First-principles data

A (110) slab of Ag₄Cu (P4/mmm) (4.0 Å thick) was studied in r2SCAN, where its E_vac − EF equals 4.24 eV.